According to PBEsol, polar o-HfO2 co-doped with cation-site Gd (12.5%) and anion-site F (6.25%) (σ = 0, Hf28Gd4O60F4 SQS (one configuration), monodomain, direction 1 = longest axis, direction 3 = +P defined from the fluorite structure) (remark: not checked against measurements) has an elastic constant C44 of 81 GPa, an elastic constant C55 of 82 GPa and an elastic constant C66 of 115 GPa.